Relaxed structures from a DFT study of Se on Si's site next to a vacancy of Si in Si (Fd-3m)

They can include metastable forms and reference structures, such as a clean host or a free molecule. Learned potentials proposed many of the starting structures, and made any amorphous part.

A periodic cell (SeSi254, charge +1, net moment 1 μB), relaxed in HSE06:
255
Lattice="-10.8781 10.8781 10.8781 10.8781 -10.8781 10.8781 10.8781 10.8781 -10.8781" pbc="T T T"
Si 9.542 9.538 -9.52
Si 8.162 10.87 -8.16
Si 9.488 6.769 -6.756
Si 13.585 8.099 -5.355
Si 8.131 8.154 -5.427
Si 5.437 10.882 -5.437
Si 10.818 10.866 -5.355
Si 14.958 4.09 -4.086
Si 6.782 6.79 -4.071
Si 6.809 12.239 -4.086
Si 4.081 14.968 -4.074
Si 12.195 6.766 -4.03
Si 9.485 9.476 -4.03
Si 16.326 2.725 -2.722
Si 2.721 5.424 -2.717
Si 8.158 5.439 -2.72
Si 13.605 5.425 -2.7
Si 10.867 8.148 -2.674
Si 5.429 8.16 -2.717
Si 8.144 10.886 -2.7
Si 5.444 13.607 -2.722
Si 2.717 16.338 -2.712
Si 1.371 4.048 -1.351
Si 6.798 4.079 -1.37
Si 12.234 4.068 -1.35
Si 4.073 6.796 -1.362
Si 6.787 9.515 -1.35
Si 4.081 12.241 -1.366
Si 1.362 14.97 -1.356
Si 9.504 6.785 -1.336
Si 12.236 9.517 -1.336
Si 16.321 0.003 -0.004
Si 5.396 0.052 -0.016
Si 2.77 2.677 -0.016
Si 8.16 2.723 -0.009
Si 13.601 2.711 0.004
Si 0.018 5.408 0.006
Si 5.442 5.441 -0.009
Si 10.878 5.431 0.011
Si 2.712 8.154 -0.003
Si 8.15 8.16 0.011
Si 0.003 10.875 0
Si 5.43 10.882 0.004
Si 2.722 13.603 -0.004
Si -0.003 16.334 0.003
Si 3.782 -1.01 1.339
Si 1.709 1.063 1.339
Si 6.794 1.371 1.345
Si 4.09 4.075 1.345
Si 9.505 -1.355 1.36
Si 14.956 -1.352 1.356
Si 12.234 1.351 1.359
Si 17.686 1.358 1.356
Si -1.243 3.962 1.374
Si 9.515 4.074 1.363
Si 14.963 4.072 1.359
Si 1.364 6.786 1.36
Si 6.793 6.796 1.363
Si 12.239 6.794 1.365
Si -1.356 9.51 1.355
Si 4.07 9.515 1.359
Si 9.513 9.52 1.365
Si 1.367 12.237 1.356
Si 6.791 12.244 1.359
Si -1.354 14.961 1.36
Si 4.077 14.967 1.356
Si 1.379 17.701 1.358
Si 10.868 -2.716 2.717
Si 16.314 -2.712 2.713
Si 5.243 -2.503 2.687
Si 8.144 0.01 2.713
Si 13.595 0 2.725
Si 0.216 2.524 2.687
Si 5.451 2.732 2.709
Si 10.874 2.71 2.718
Si 16.325 2.714 2.72
Si -2.647 5.367 2.714
Si 2.729 5.425 2.713
Si 8.16 5.441 2.719
Si 13.602 5.431 2.719
Si 0.003 8.149 2.717
Si 5.429 8.155 2.718
Si 10.878 8.159 2.718
Si -2.714 10.872 2.715
Si 2.719 10.876 2.725
Si 8.149 10.883 2.719
Si 0.006 13.596 2.713
Si 5.432 13.607 2.72
Si 2.711 16.321 2.718
Si -0.062 18.975 2.725
Si 4.048 -4.027 4.046
Si -1.308 1.329 4.046
Si 9.5 -4.068 4.077
Si 14.952 -4.07 4.07
Se 1.361 -1.358 4.095
Si 12.232 -1.362 4.082
Si 17.672 -1.357 4.079
Si 6.761 -1.335 4.066
Si 4.116 1.398 4.084
Si 9.511 1.356 4.08
Si 14.957 1.364 4.082
Si 1.384 4.042 4.066
Si -4.054 4.06 4.075
Si 6.804 4.085 4.085
Si 12.237 4.07 4.072
Si -1.349 6.781 4.077
Si 4.075 6.792 4.08
Si 9.518 6.8 4.076
Si -4.071 9.508 4.072
Si 1.357 9.513 4.082
Si 6.789 9.518 4.072
Si -1.351 12.233 4.07
Si 4.083 12.238 4.082
Si 1.361 14.953 4.079
Si 5.418 -5.401 5.428
Si 10.867 -5.435 5.434
Si 8.133 -2.707 5.422
Si 13.593 -2.722 5.441
Si 5.432 0.02 5.439
Si 10.872 0 5.442
Si -2.682 2.699 5.428
Si 2.738 2.713 5.439
Si 8.154 2.715 5.441
Si 13.597 2.725 5.445
Si -5.424 5.429 5.435
Si 0.012 5.414 5.422
Si 5.434 5.435 5.441
Si 10.875 5.428 5.426
Si -2.716 8.148 5.434
Si 2.719 8.153 5.442
Si 8.147 8.156 5.427
Si 13.602 8.152 5.424
Si -0.003 10.874 5.441
Si 5.444 10.878 5.445
Si 10.871 10.883 5.424
Si -2.712 13.592 5.423
Si 2.723 13.597 5.441
Si -0.006 16.291 5.451
Si 9.518 -6.8 6.798
Si 6.796 -4.073 6.795
Si 12.234 -4.088 6.802
Si 9.505 -1.362 6.794
Si 14.953 -1.358 6.797
Si 4.069 -1.335 6.804
Si 1.384 1.351 6.804
Si 6.797 1.364 6.815
Si 12.235 1.363 6.801
Si -1.354 4.077 6.795
Si 4.083 4.079 6.815
Si 9.517 4.077 6.798
Si -4.081 6.799 6.799
Si 1.357 6.787 6.794
Si 6.796 6.798 6.798
Si 12.238 6.787 6.775
Si -1.369 9.515 6.802
Si 4.082 9.516 6.801
Si 9.506 9.519 6.775
Si -4.07 12.233 6.773
Si 1.36 12.235 6.797
Si 6.809 12.24 6.804
Si -1.369 14.941 6.807
Si 10.86 8.141 8.11
Si -5.416 13.621 8.103
Si 8.159 -5.441 8.156
Si 5.431 -2.724 8.155
Si 10.871 -2.728 8.156
Si 2.717 -0.002 8.186
Si 8.16 -0.002 8.165
Si 13.594 0.001 8.158
Si -0.005 2.712 8.155
Si 5.44 2.721 8.172
Si 10.878 2.726 8.163
Si -2.722 5.44 8.156
Si 2.716 5.442 8.165
Si 8.155 5.436 8.156
Si -5.447 8.166 8.155
Si -0.009 8.152 8.156
Si 5.445 8.159 8.163
Si -2.735 10.88 8.162
Si 2.72 10.876 8.158
Si 8.179 10.876 8.166
Si 0.001 13.588 8.161
Si 12.214 9.495 9.45
Si -6.767 12.27 9.441
Si 9.556 -9.531 9.535
Si 6.818 -6.808 9.524
Si 4.086 -4.084 9.528
Si 9.526 -4.1 9.524
Si 6.798 -1.366 9.519
Si 12.233 -1.363 9.513
Si -1.365 1.367 9.528
Si 4.082 1.363 9.534
Si 9.523 1.361 9.522
Si -4.089 4.099 9.524
Si 1.353 4.079 9.519
Si 6.801 4.082 9.525
Si -6.812 6.837 9.535
Si -1.381 6.807 9.524
Si 4.08 6.804 9.522
Si 9.519 6.8 9.506
Si -4.111 9.531 9.528
Si 1.355 9.514 9.513
Si 6.81 9.522 9.523
Si -1.363 12.233 9.517
Si 4.082 12.241 9.512
Si 8.191 -8.176 10.884
Si 5.454 -5.452 10.881
Si 2.726 -2.726 10.889
Si 8.165 -2.736 10.875
Si -0.007 0.007 10.889
Si 5.444 -0.005 10.884
Si -2.733 2.735 10.881
Si 2.713 2.725 10.884
Si 8.163 2.721 10.88
Si -0.017 5.446 10.875
Si 5.44 5.444 10.879
Si -5.457 5.472 10.883
Si -8.184 8.237 10.879
Si -2.751 8.177 10.884
Si 2.716 8.163 10.878
Si 8.175 8.156 10.882
Si -10.801 10.853 10.879
Si -0.005 10.872 10.875
Si 6.844 -4.126 12.241
Si 4.093 -1.372 12.244
Si 1.347 1.374 12.244
Si 6.804 1.359 12.239
Si -1.407 4.125 12.241
Si 4.078 4.085 12.239
Si 1.351 6.803 12.234
Si 6.801 6.806 12.238
Si -4.197 6.916 12.252
Si 5.467 -2.749 13.593
Si 2.719 0 13.593
Si -0.03 2.748 13.593
Si 5.438 2.719 13.592
Si 2.713 5.445 13.593
Si 8.151 5.432 13.591
Si -2.792 5.512 13.592
Si 4.091 -4.092 14.951
Si 1.36 -1.359 14.951
Si -1.373 1.372 14.951
Si 4.078 1.36 14.95
Si -4.099 4.105 14.954
Si 1.349 4.088 14.95
Si 6.795 4.076 14.956
Si 5.441 -0.006 16.302
Si -2.731 2.735 16.314
Si 2.713 2.723 16.302
Si 5.433 5.447 16.301
Si 4.078 -1.362 17.659
Si 1.357 1.359 17.659
Si 4.074 4.09 17.652
Si 2.721 0.003 19.012
Si 0.007 2.712 19.033

A periodic cell (SeSi254, net moment 2 μB), relaxed in r2SCAN:
255
Lattice="-10.8885 10.8885 10.8885 10.8885 -10.8885 10.8885 10.8885 10.8885 -10.8885" pbc="T T T"
Si 9.551 6.808 -6.775
Se 12.269 9.505 -6.784
Si 5.448 5.444 -5.445
Si 10.963 5.491 -5.415
Si 8.163 8.168 -5.446
Si 5.441 10.889 -5.441
Si 12.413 6.888 -4.166
Si 4.086 4.082 -4.083
Si 9.555 4.109 -4.094
Si 14.982 4.085 -4.076
Si 6.809 6.803 -4.081
Si 4.082 9.528 -4.079
Si 9.551 9.497 -4.086
Si 6.807 12.246 -4.081
Si 4.084 14.97 -4.081
Si 10.963 8.137 -2.769
Si 5.45 2.722 -2.72
Si 10.894 2.732 -2.725
Si 2.725 5.447 -2.725
Si 8.181 5.447 -2.725
Si 13.616 5.462 -2.74
Si 5.448 8.167 -2.722
Si 2.723 10.894 -2.717
Si 8.184 10.887 -2.733
Si 5.446 13.612 -2.717
Si 2.722 16.333 -2.719
Si 4.086 1.357 -1.359
Si 9.531 1.367 -1.364
Si 14.969 1.362 -1.363
Si 6.813 4.086 -1.364
Si 12.26 4.095 -1.373
Si 4.086 6.805 -1.36
Si 9.555 6.816 -1.387
Si 1.361 9.529 -1.361
Si 6.817 9.526 -1.367
Si 4.083 12.257 -1.352
Si 1.363 14.978 -1.35
Si 5.434 -0.003 0.019
Si 10.887 0.001 0
Si 2.729 2.731 -0.009
Si 8.167 2.721 0.001
Si 13.608 2.726 -0.004
Si 5.45 5.442 -0.001
Si 10.894 5.447 -0.01
Si 0.003 5.452 -0.003
Si 2.725 8.169 -0.001
Si 8.183 8.163 -0.013
Si -0.001 10.891 0
Si 5.452 10.891 -0.004
Si 2.726 13.625 0.017
Si 0.003 16.344 0.019
Si 20.389 -1.329 1.334
Si 1.329 1.387 1.335
Si 9.525 -1.361 1.362
Si 14.968 -1.363 1.361
Si 6.808 1.356 1.366
Si 12.25 1.363 1.359
Si 17.68 1.37 1.352
Si 4.086 4.081 1.365
Si 9.531 4.086 1.355
Si 14.969 4.084 1.36
Si 1.364 6.809 1.362
Si 6.813 6.806 1.354
Si 12.251 6.807 1.356
Si 4.088 9.529 1.358
Si 9.53 9.528 1.357
Si 1.361 12.253 1.362
Si 6.804 12.255 1.364
Si -1.355 14.97 1.366
Si 4.073 15 1.391
Si 1.394 17.696 1.386
Si 8.163 -0.008 2.73
Si 13.608 -0.001 2.722
Si 19.029 0.007 2.715
Si 2.724 0.055 2.667
Si -0.006 2.748 2.715
Si 5.434 2.703 2.725
Si 10.887 2.722 2.721
Si 16.325 2.725 2.724
Si 2.726 5.448 2.721
Si 8.163 5.436 2.719
Si 13.608 5.446 2.721
Si -2.725 5.452 2.724
Si 0.001 8.169 2.722
Si 5.449 8.166 2.718
Si 10.888 8.164 2.719
Si -2.721 10.891 2.721
Si 2.725 10.891 2.721
Si 8.168 10.889 2.719
Si 0.009 13.617 2.73
Si 5.442 13.621 2.727
Si -2.704 16.343 2.724
Si -0.056 19.053 2.665
Si 5.396 -2.756 2.8
Si 2.759 16.386 2.802
Si 9.523 -4.081 4.084
Si 6.793 -1.365 4.087
Si 12.247 -1.362 4.083
Si 17.686 -1.362 4.084
Si 4.082 1.335 4.116
Si -1.388 1.388 4.051
Si 9.525 1.36 4.083
Si 14.968 1.361 4.085
Si 1.363 4.091 4.085
Si 6.8 4.072 4.085
Si 12.249 4.083 4.082
Si -1.36 6.809 4.085
Si 4.087 6.807 4.083
Si 9.525 6.801 4.081
Si -4.082 9.529 4.082
Si 1.361 9.53 4.083
Si 6.806 9.528 4.081
Si -1.359 12.253 4.083
Si 4.082 12.255 4.084
Si -4.072 14.977 4.085
Si 1.368 14.985 4.086
Si 3.993 -3.986 4.263
Si 5.426 -5.423 5.445
Si 10.888 -5.443 5.441
Si 8.158 -2.726 5.448
Si 13.61 -2.722 5.444
Si 10.886 0.001 5.447
Si -0.056 0.056 5.445
Si 2.721 2.724 5.442
Si 8.154 2.705 5.448
Si 13.608 2.723 5.446
Si -5.447 5.447 5.447
Si 0 5.448 5.447
Si 5.445 5.441 5.444
Si 10.884 5.439 5.444
Si -2.723 8.169 5.446
Si 2.722 8.167 5.444
Si 8.166 8.164 5.441
Si -5.439 10.893 5.444
Si -0.001 10.891 5.447
Si 5.443 10.89 5.441
Si -2.706 13.623 5.448
Si 2.727 13.619 5.448
Si 5.396 -0.078 5.478
Si -2.731 2.732 5.45
Si 3.993 -1.542 6.707
Si 6.805 -4.093 6.815
Si 12.248 -4.082 6.804
Si 9.523 -1.362 6.803
Si 1.394 1.335 6.803
Si 6.779 1.332 6.794
Si 12.248 1.364 6.81
Si -1.357 4.081 6.807
Si 4.086 4.079 6.808
Si 9.521 4.075 6.804
Si -4.081 6.805 6.807
Si 1.361 6.807 6.809
Si 6.807 6.803 6.806
Si 12.25 6.801 6.803
Si -6.801 9.527 6.804
Si -1.363 9.529 6.81
Si 4.083 9.529 6.804
Si 9.528 9.526 6.802
Si -4.075 12.256 6.804
Si 1.363 12.254 6.803
Si 6.805 12.25 6.802
Si 5.426 -2.723 8.145
Si 2.759 -0.081 8.112
Si 8.172 -5.445 8.167
Si 10.888 -2.719 8.165
Si 8.157 -0.005 8.164
Si 0.003 2.703 8.155
Si 5.442 2.707 8.163
Si 10.886 2.726 8.174
Si -2.722 5.442 8.171
Si 2.722 5.441 8.166
Si 8.167 5.439 8.168
Si -5.444 8.166 8.17
Si -0.004 8.166 8.171
Si 5.441 8.163 8.163
Si 10.888 8.163 8.162
Si -8.163 10.889 8.163
Si -2.726 10.891 8.174
Si 2.72 10.89 8.165
Si 8.164 10.887 8.158
Si 5.446 13.607 8.167
Si 6.805 -6.803 9.525
Si 12.248 -6.8 9.522
Si 4.094 -4.091 9.525
Si 9.528 -4.08 9.527
Si 1.368 -1.364 9.513
Si 6.794 -1.372 9.515
Si 4.073 1.331 9.499
Si -1.355 1.356 9.529
Si 9.522 1.358 9.525
Si -4.085 4.086 9.535
Si 1.363 4.072 9.521
Si 6.803 4.075 9.524
Si -6.802 6.802 9.531
Si -1.367 6.806 9.535
Si 4.084 6.803 9.528
Si 9.532 6.803 9.529
Si -4.089 9.526 9.539
Si 1.36 9.528 9.527
Si 6.8 9.53 9.522
Si 8.163 -8.163 10.885
Si 5.446 -5.445 10.891
Si 2.727 -2.727 10.879
Si 8.163 -2.72 10.884
Si 0.009 -0.008 10.882
Si 5.442 -0.005 10.878
Si -2.721 2.721 10.888
Si 2.726 2.704 10.874
Si 8.168 2.722 10.889
Si -5.446 5.447 10.904
Si -0.002 5.436 10.884
Si 5.446 5.439 10.887
Si -8.168 8.168 10.886
Si -2.735 8.163 10.905
Si 2.72 8.164 10.887
Si 8.157 8.16 10.879
Si 5.437 10.887 10.885
Si 9.519 -6.792 12.241
Si 6.805 -4.08 12.249
Si 4.082 -1.362 12.244
Si 9.526 -1.361 12.248
Si 1.361 1.36 12.246
Si 6.803 1.358 12.244
Si 4.083 4.074 12.242
Si 1.36 6.8 12.247
Si -1.366 4.086 12.252
Si -4.109 6.816 12.278
Si 6.807 6.803 12.253
Si -6.806 9.495 12.275
Si 5.443 -2.719 13.609
Si 2.725 0.001 13.608
Si -0.001 2.722 13.608
Si 5.452 2.725 13.607
Si -2.732 5.447 13.615
Si 2.723 5.438 13.605
Si -0.002 8.163 13.61
Si 5.441 8.163 13.609
Si 6.8 -6.8 14.969
Si 4.083 -4.082 14.97
Si 1.361 -1.361 14.969
Si -1.362 1.363 14.971
Si 4.088 1.363 14.969
Si -4.094 4.095 14.982
Si 1.361 4.083 14.97
Si 4.082 6.801 14.971
Si 2.722 -2.722 16.332
Si 0.001 0 16.33
Si -2.725 2.726 16.33
Si 2.725 2.723 16.33
Si 1.364 1.36 17.69
Si -1.361 4.084 17.69
Si 0.003 2.725 19.047
Si 1.363 -1.363 20.408
Si -1.37 1.37 20.402
Si -0.006 0.006 21.751

A periodic cell (SeSi254), relaxed in r2SCAN:
255
Lattice="-10.8885 10.8885 10.8885 10.8885 -10.8885 10.8885 10.8885 10.8885 -10.8885" pbc="T T T"
Si 9.512 9.527 -9.495
Si 10.829 8.409 -7.888
Si 9.595 12.177 -6.883
Si 6.835 14.94 -6.804
Si 11.156 10.592 -6.012
Si 8.228 13.547 -5.476
Si 8.147 8.15 -5.441
Se 13.619 8.154 -5.447
Si 9.667 9.539 -4.301
Si 4.076 4.076 -4.076
Si 9.529 4.091 -4.081
Si 6.785 6.805 -4.081
Si 6.834 12.234 -4.103
Si 4.086 14.978 -4.065
Si 12.244 6.727 -4.029
Si 10.89 8.198 -2.78
Si 8.259 10.852 -2.832
Si 5.439 2.715 -2.71
Si 2.72 5.446 -2.721
Si 8.158 5.447 -2.728
Si 13.647 5.405 -2.7
Si 5.438 8.169 -2.722
Si 2.724 10.899 -2.718
Si 5.464 13.602 -2.733
Si 2.723 16.348 -2.691
Si 9.521 1.36 -1.359
Si 1.363 4.086 -1.356
Si 6.804 4.084 -1.36
Si 12.242 4.07 -1.354
Si 4.08 6.809 -1.359
Si 9.541 6.812 -1.396
Si 1.364 9.533 -1.36
Si 6.856 9.532 -1.423
Si 4.093 12.261 -1.362
Si 4.079 1.357 -1.338
Si 1.353 15.025 -1.303
Si -0.006 0.009 0.041
Si 10.884 -0.002 0
Si 2.719 2.724 0.009
Si 8.163 2.722 0
Si 13.611 2.716 0.005
Si 19.049 2.726 0.002
Si 5.445 5.449 -0.001
Si 0.003 5.455 -0.003
Si 10.888 5.453 -0.012
Si 2.722 8.169 0.002
Si 8.179 8.172 -0.025
Si 0 10.891 0.001
Si 5.476 10.886 -0.036
Si 2.725 13.627 0.01
Si 5.371 -0.009 0.09
Si 0.006 16.413 0.098
Si 17.66 1.375 1.347
Si 6.817 6.811 1.346
Si 4.104 9.53 1.341
Si 9.531 9.531 1.347
Si 6.812 12.252 1.342
Si 14.964 -1.364 1.365
Si 1.371 1.376 1.391
Si 6.8 1.365 1.366
Si 12.244 1.359 1.365
Si 4.087 4.088 1.361
Si 9.526 4.089 1.355
Si 14.963 4.087 1.367
Si 1.362 6.81 1.366
Si 12.246 6.81 1.357
Si -1.36 9.531 1.365
Si 1.365 12.252 1.361
Si -1.366 14.978 1.367
Si 4.071 15.001 1.38
Si 3.924 -1.285 1.528
Si 1.288 17.865 1.538
Si 5.406 -2.68 2.74
Si 8.168 0.003 2.72
Si 13.608 0.003 2.727
Si 19.015 0.017 2.685
Si 5.463 2.741 2.722
Si 10.888 2.73 2.721
Si 16.321 2.729 2.726
Si -0.015 2.753 2.685
Si 2.724 5.446 2.723
Si 8.175 5.456 2.72
Si 13.605 5.451 2.724
Si -0.004 8.166 2.727
Si 5.453 8.168 2.713
Si 10.888 8.174 2.719
Si 2.731 10.884 2.712
Si 8.168 10.89 2.713
Si -0.004 13.608 2.72
Si 5.442 13.614 2.714
Si 2.679 16.373 2.743
Si 2.489 0.047 2.986
Si 6.814 -1.36 4.088
Si 12.247 -1.361 4.082
Si 17.692 -1.361 4.075
Si 4.076 1.396 4.054
Si 9.528 1.366 4.083
Si 14.966 1.366 4.092
Si 1.359 4.08 4.075
Si 6.815 4.099 4.083
Si 12.247 4.089 4.089
Si -1.367 6.808 4.092
Si 4.088 6.809 4.079
Si 9.533 6.813 4.085
Si -4.09 9.528 4.088
Si 1.361 9.528 4.082
Si 6.812 9.526 4.079
Si -1.367 12.248 4.082
Si 4.09 12.243 4.077
Si 1.358 14.963 4.089
Si -1.402 17.701 4.064
Si 8.18 -2.722 5.439
Si 13.61 -2.721 5.442
Si 5.433 0.013 5.408
Si 10.893 0.014 5.449
Si 16.334 -0.002 5.439
Si 2.735 2.73 5.441
Si 8.163 2.723 5.445
Si -5.427 5.425 5.449
Si 0.001 5.44 5.438
Si 5.448 5.45 5.446
Si 2.721 8.165 5.442
Si 8.17 8.169 5.449
Si -0.014 10.883 5.447
Si 5.448 10.883 5.443
Si -2.725 13.612 5.444
Si 2.721 13.596 5.439
Si -0.015 16.342 5.412
Si 13.61 2.734 5.456
Si 10.887 5.449 5.453
Si -2.735 8.165 5.455
Si -5.45 10.888 5.452
Si 1.341 1.205 6.576
Si 6.842 -4.095 6.81
Si 12.251 -4.082 6.803
Si 9.534 -1.355 6.803
Si 14.969 -1.355 6.804
Si 6.796 1.356 6.806
Si 12.247 1.383 6.825
Si -1.347 4.052 6.784
Si 4.078 4.094 6.805
Si 9.524 4.086 6.815
Si -4.091 6.8 6.822
Si 1.354 6.805 6.803
Si 6.809 6.809 6.812
Si 12.25 6.807 6.821
Si -6.808 9.526 6.821
Si -1.382 9.528 6.823
Si 4.082 9.525 6.803
Si 9.533 9.523 6.816
Si 1.353 12.242 6.802
Si 6.815 12.237 6.808
Si -4.086 12.252 6.814
Si 4.094 14.934 6.81
Si 4.159 -1.358 6.857
Si 2.687 -0.006 8.103
Si 0.035 2.622 8.051
Si 10.892 -8.174 8.179
Si 8.186 -5.456 8.176
Si 5.483 -2.759 8.187
Si 10.893 -2.716 8.163
Si 8.17 0.004 8.163
Si 5.439 2.727 8.159
Si 10.891 2.756 8.2
Si -2.715 5.422 8.155
Si 2.718 5.446 8.164
Si 8.171 5.449 8.179
Si -5.46 8.164 8.196
Si -0.011 8.163 8.169
Si 5.442 8.167 8.169
Si 10.893 8.17 8.188
Si -8.17 10.883 8.188
Si -2.753 10.885 8.196
Si 2.714 10.882 8.162
Si 8.172 10.883 8.179
Si -0.005 13.606 8.162
Si 5.454 13.59 8.175
Si 9.53 -9.532 9.545
Si 6.806 -6.808 9.527
Si 4.09 -4.09 9.543
Si 9.537 -4.075 9.526
Si 1.363 -1.365 9.503
Si 6.818 -1.355 9.534
Si -1.345 1.343 9.471
Si 4.074 1.343 9.489
Si 9.528 1.367 9.531
Si 1.354 4.028 9.462
Si -4.085 4.084 9.526
Si 6.802 4.083 9.527
Si -1.373 6.793 9.526
Si 4.077 6.805 9.528
Si 1.354 9.523 9.527
Si 6.803 9.525 9.535
Si 4.073 12.24 9.525
Si -6.837 6.836 9.583
Si 9.53 6.811 9.552
Si -9.539 9.539 9.562
Si -4.132 9.534 9.58
Si 5.45 -5.451 10.898
Si 2.718 -2.718 10.881
Si 8.172 -2.724 10.894
Si 0 -0.001 10.865
Si 5.434 -0.001 10.875
Si -2.709 2.708 10.855
Si 2.716 2.706 10.861
Si 8.166 2.725 10.889
Si 0.001 5.409 10.851
Si 5.438 5.442 10.887
Si -5.452 5.452 10.893
Si -2.738 8.162 10.897
Si 2.717 8.164 10.889
Si 8.165 8.17 10.901
Si 5.43 10.884 10.884
Si -8.202 8.205 10.975
Si 9.513 -6.777 12.237
Si 4.078 -1.359 12.246
Si 1.357 1.356 12.235
Si 6.797 1.361 12.244
Si -1.365 4.075 12.231
Si 4.076 4.07 12.234
Si 1.356 6.782 12.228
Si 6.798 6.801 12.25
Si -1.364 9.522 12.249
Si 6.801 -4.077 12.256
Si -4.112 6.815 12.267
Si 8.159 -5.437 13.615
Si 5.437 -2.718 13.612
Si 2.715 -0.001 13.607
Si 8.157 -0.001 13.609
Si -0.003 2.719 13.602
Si 5.431 2.712 13.608
Si -2.725 5.445 13.602
Si 2.718 5.433 13.601
Si 8.146 5.427 13.611
Si 0.002 8.157 13.6
Si 5.438 8.163 13.611
Si 4.093 -4.094 14.977
Si 1.368 -1.368 14.974
Si -1.352 1.35 14.968
Si 4.075 1.354 14.973
Si -4.064 4.063 14.962
Si 1.36 4.075 14.968
Si 6.788 4.073 14.972
Si -6.728 6.729 14.98
Si -1.356 6.798 14.965
Si 4.076 6.799 14.967
Si 2.729 -2.73 16.341
Si 0.006 -0.008 16.339
Si -2.709 2.708 16.336
Si 2.717 2.715 16.337
Si 0.004 5.439 16.331
Si 5.433 5.437 16.335
Si -5.401 5.401 16.372
Si 1.363 1.353 17.704
Si -1.349 4.073 17.696
